{"formula": "chalcopyrite magnesium silicon arsenide", "sg": "No. 122", "xc": "HSE06 with spin-orbit coupling where it matters, at 300 K", "HSE06 hole DOS mass [m0]": 0.36}
{"formula": "Ca2Hf3O8", "sg": "No. 12", "xc": "DFT-HSE06", "calculated minimum direct band gap [eV]": 5.98, "mass density [g/cc]": 6.71, "energy above the lowest-energy combination of other phases [meV atom⁻¹]": 44}
{"formula": "Cu4NiZn", "sg": "No. 5", "case": "pair: Cu Zn", "xc": "PET-OMATPES, in a cluster expansion on structures that the potential relaxed and DFT didn't", "remark": "not scaled to DFT", "energy of ordering from an MLFF-trained cluster expansion scaled to density functional theory [meV atom⁻¹]": 17}
{"formula": "Al15IrO40Ti8(101) slab", "sg": "No. 1", "xc": "DFT-r2SCAN", "remark": "may be polar", "surface energy [J m-2]": 1.4}
{"formula": "Y2Zn(101) slab", "sg": "No. 62", "xc": "DFT-r2SCAN", "surface energy [J m-2]": 1.2}
{"formula": "BeCuGaS4Zn", "sg": "No. 17", "xc": "r2SCAN+rVV10", "bulk elastic modulus [GPa]": 90}
{"formula": "Ba2CeLaN6Ti2", "sg": "No. 4", "xc": "DFT-r2SCAN", "mass density [g/cc]": 5.77, "energy above the lowest-energy combination of other phases [meV atom⁻¹]": 6, "atomization energy per atom [eV atom⁻¹]": 5.75}
{"formula": "Cu3O4Ti", "sg": "No. 2", "xc": "r2SCAN+U", "mean atomic volume [Å^3/atom]": 12}